GGA-PBEsol gives the (11-20) surface plane of CdZnO2 (No. 160) (5.0-Å-thick slab) an electron affinity of 4.65 eV.

GGA-PBEsol gives the (010) surface plane of Ta2O5 (No. 65) (19.5-Å-thick slab) an electron affinity of 4.75 eV. Measurements on Ta2O5 (phase not stated) find an electron affinity of 3.2 eV.

r2SCAN+D3(BJ) gives a sheet of ZrSnS4 (P2/m) (2 layers) an electron affinity of 6.33 eV.

AM05 predicts that the (11-20) surface plane of NaBiSSe (No. 160) (6.1-Å-thick slab) has an electron affinity of 3.72 eV.

PBE+D3 predicts that O-site F (FO) in pyrite-type HAlO2 (1 of 16 replaced) (remark: doubtful) has a net spin moment of the cell of 0.000 μB and a largest spin moment on one atom of 0.000 μB.

GGA-PBEsol predicts that the (100) surface plane of Ni2InBi (No. 31) (8.0-Å-thick slab) has a computed band gap of 0.00 eV.

PBE+D3(BJ) predicts that Al-site Cd (CdAl) (site 2 of 3) in Mg5Al3 (No. 38) (1 of 24 replaced) has a density of states within about 0.4 eV of the Fermi level of 0.407 states/eV per atom.

MACE-MPA-0 (machine-learned potential) predicts that γ-TiAl (No. 123) has a volume of 16.1 Å³ per atom.

GGA-PBEsol predicts that Si-site In (InSi) (next to 1 Ge, 4 Si and 5 W) in W3GeSi5 (No. 42) (x_In = 6.67%) (remark: doubtful) has a density of states within about 0.4 eV of the Fermi level of 0.189 states/eV per atom.

GGA-PBE gives a neutral vacant Sc site (VSc) in FeScO3 (No. 155) (40-atom supercell, referenced to the pure elements) (remark: doubtful: it includes the strain energy of another functional's geometry) a formation energy of 8.42 eV.

GGA-PBEsol predicts that a neutral vacant In site (VIn) in a sheet of InGaSeTe (supercell of 36 atoms) has a computed widest gap near the Fermi level of 0.267 eV and a computed gap between filled and empty levels of 0.000 eV.

revPBE predicts that tetragonal AgGaS2 (remark: doubtful: it includes the strain energy of another functional's geometry) has a formation energy of -0.44 eV per atom. In experiments on it, the formation enthalpy is -302.8 kJ/mol, or -0.7846 eV/atom (298 K, EMF).

GGA-PBEsol gives the (001) surface plane of Zr2TiC3 (No. 71) (9.7-Å-thick slab) a work function of 3.10 eV.

rev-vdW-DF2 predicts that a neutral Te interstitial (Te_i) in NbWS2Te2 (No. 187) (24-atom supercell, referenced to the pure elements) has a formation energy of 3.60 eV.

GGA-PBE gives NiCoIrSi6 (No. 44) a computed band gap of 0.00 eV.

HSEsol predicts that a neutral H interstitial (H_i) in H2MnO2 (No. 12) (supercell of 30 atoms) has a computed widest gap near the Fermi level of 2.363 eV and a computed gap between filled and empty levels of 0.000 eV.

DFT-LDA predicts that Ge2SbAsTe5 (No. 156) has a computed gap between filled and empty levels of 0.021 eV.

revTPSS predicts that the (110) surface plane of diamond cubic Si (H-capped slab of thickness 3.8 Å) has an ionization potential of 5.19 eV.

PBEsol+U gives HfTiV2O8 (No. 8) a largest spin moment on one atom of 1.011 μB.

DFT-LDA predicts that Br-site Te (TeBr) in Ti2N2ClBr (No. 25) (1 of 4 replaced) (remark: doubtful) has a net spin moment of the cell of 0.499 μB and a largest spin moment on one atom of 0.142 μB.

GLLB-SC gives W2S3Se (Cm) (remark: doubtful) a mean electron effective mass of 0.53 electron masses.

GGA-PBEsol gives neutral Hf on the Ti site (HfTi) in a sheet of Hf2TiS6 (supercell of 36 atoms) an ionization potential of 6.12 eV.

GGA-PBEsol gives a thin (100)-oriented layer of InAl6 (parent-cubic {221} orientation, thickness of about 14 Å, with replacement of the outermost aluminum by tin) a computed band gap of 0.00 eV.

r²SCAN predicts that a sheet of TiSn2Se6 (C2/m) (1 layer) (remark: doubtful: so small a gap may close between the k-points) has a computed band gap of 0.03 eV.

SevenNet-l3i5+D3(BJ) (machine-learned potential) gives Hg3Sb2S2Cl8 (No. 12) a volume of 26.5 Å³ per atom.

r²SCAN gives Cu-site Li (LiCu) in θ-CuGa2 (1 of 8 replaced) (remark: doubtful: it includes the strain energy of another functional's geometry) a substitution energy of -0.18 eV.

r²SCAN gives Mn substituting for Ti in ZrTi2N3 (I4/mmm) (1 in 10) a substitution energy of 2.49 eV.

WC predicts that the (001) surface of Ag (Fm-3m) (8.1 Å film) has a density of states within about 0.2 eV of the Fermi level of 0.287 states/eV per atom.

GGA-PBEsol gives SrBiSbO6 (No. 149) a computed band gap of 1.76 eV.

PW91 predicts that Ti-site Hf (HfTi) (site 1 of 2) in Ti2IrPtSi4 (No. 6) (+1.5% biaxial strain in the (100) plane (indexed on the ordered cell), 25% Hf doping) has a density of states within about 0.4 eV of the Fermi level of 0.441 states/eV per atom.

r²SCAN gives MoSTe (No. 8) a computed band gap of 0.77 eV.

GGA-PBEsol predicts that a neutral Y vacancy in LaYAl2O6 (R32) (40-atom cell) has a net spin moment of the cell of 2.954 μB and a largest spin moment on one atom of 0.225 μB.